Compound  Space group  System  Method  Remark  Substitutional energy [eV]
hafnium vanadium molybdenum oxide HfV2MoO6  R3  Ti replacing vanadium (site 1 of 2), 1 out of 8  r²SCAN-L  doubtful  -4.87